DFT results

Y5AlSe4 [I4/m] / DFT (r2SCAN) / bare intraband plasma frequency ħω_p: 3.66 eV / minimum Drude plasma frequency over polarization directions: 3.42 eV / lowest plasmon excitation energy: 15.32 eV / solar absorptance αs (opaque): 56 % / visible light transmission (VLT) through a 10 nm film: 48 % / spectral width of the indefinite-permittivity range: 0.00 eV
BaMg5Ga3 [Cmcm, orthorhombic] / DFT (r2SCAN) / bare intraband plasma frequency ħω_p: 3.34 eV / minimum Drude plasma frequency over polarization directions: 2.69 eV / lowest plasmon excitation energy: 11.02 eV / quasi-static Q_LSPR (−ε1/ε2) at 633 nm: 0.30 / solar absorptance αs (opaque): 36 % / visible light transmission (VLT) through a 10 nm film: 21 %
NiPtZnAl [F-43m, cubic] / DFT (r2SCAN) / bare intraband plasma frequency ħω_p: 7.36 eV / lowest plasmon excitation energy: 18.26 eV / quasi-static Q_LSPR (−ε1/ε2) at 633 nm: 0.54 / solar absorptance αs (opaque): 34 % / visible light transmission (VLT) through a 10 nm film: 40 % / average interband ε₂ between 800 and 2500 nm: 8.6
HfCu6Zn5 [Cmmm] / DFT (r2SCAN) / bare intraband plasma frequency ħω_p: 4.87 eV / minimum Drude plasma frequency over polarization directions: 3.74 eV / lowest plasmon excitation energy: 14.06 eV / quasi-static Q_LSPR (−ε1/ε2) at 633 nm: 0.26 / solar absorptance αs (opaque): 34 % / visible light transmission (VLT) through a 10 nm film: 17 %
CuPdOSe [P4/nmm] / DFT (r2SCAN) / bare intraband plasma frequency ħω_p: 3.37 eV / lowest plasmon excitation energy: 12.76 eV / solar absorptance αs (opaque): 52 % / visible light transmission (VLT) through a 10 nm film: 31 % / spectral width of the indefinite-permittivity range: 0.00 eV / average interband ε₂ between 800 and 2500 nm: 15
Cs3Ag2Br7 [I4/mmm, tetragonal] / r2SCAN+rVV10 / bare intraband plasma frequency ħω_p: 2.29 eV / minimum Drude plasma frequency over polarization directions: 0.23 eV / lowest plasmon excitation energy: 1.68 eV / photon-energy span of the clear window above the plasmon: 0.00 eV / solar absorptance αs (opaque): 70 % / visible light transmission (VLT) through a 10 nm film: 91 %
ZrRh5P [P4/mmm, tetragonal] / DFT (r2SCAN) / bare intraband plasma frequency ħω_p: 4.84 eV / minimum Drude plasma frequency over polarization directions: 4.72 eV / lowest plasmon excitation energy: 21.96 eV / solar absorptance αs (opaque): 41 % / visible light transmission (VLT) through a 10 nm film: 19 % / spectral width of the indefinite-permittivity range: 0.00 eV
La3Pd8Ga3 [C2/m] / DFT (r2SCAN) / bare intraband plasma frequency ħω_p: 3.15 eV / minimum Drude plasma frequency over polarization directions: 2.66 eV / lowest plasmon excitation energy: 10.83 eV / quasi-static Q_LSPR (−ε1/ε2) at 633 nm: 0.23 / solar absorptance αs (opaque): 40 % / visible light transmission (VLT) through a 10 nm film: 30 %
Zr4Ni3Ir [Pmm2, orthorhombic] / DFT (r2SCAN) / bare intraband plasma frequency ħω_p: 3.44 eV / minimum Drude plasma frequency over polarization directions: 3.06 eV / lowest plasmon excitation energy: 15.47 eV / quasi-static Q_LSPR (−ε1/ε2) at 633 nm: 0.03 / solar absorptance αs (opaque): 41 % / visible light transmission (VLT) through a 10 nm film: 22 %
La2Rh6SnB [R-3m, rhombohedral] / DFT (r2SCAN) / bare intraband plasma frequency ħω_p: 3.16 eV / minimum Drude plasma frequency over polarization directions: 2.60 eV / lowest plasmon excitation energy: 12.14 eV / quasi-static Q_LSPR (−ε1/ε2) at 633 nm: 0.38 / solar absorptance αs (opaque): 40 % / visible light transmission (VLT) through a 10 nm film: 27 %
TaW [Imma, orthorhombic] / DFT (r2SCAN) / bare intraband plasma frequency ħω_p: 6.64 eV / minimum Drude plasma frequency over polarization directions: 5.73 eV / quasi-static Q_LSPR (−ε1/ε2) at 633 nm: 0.06 / solar absorptance αs (opaque): 37 % / visible light transmission (VLT) through a 10 nm film: 22 % / average interband ε₂ between 800 and 2500 nm: 33
Y3Sn5Bi2 [Cmmm] / r2SCAN+rVV10 / bare intraband plasma frequency ħω_p: 4.30 eV / minimum Drude plasma frequency over polarization directions: 2.75 eV / lowest plasmon excitation energy: 13.77 eV / quasi-static Q_LSPR (−ε1/ε2) at 633 nm: 0.38 / solar absorptance αs (opaque): 31 % / visible light transmission (VLT) through a 10 nm film: 18 %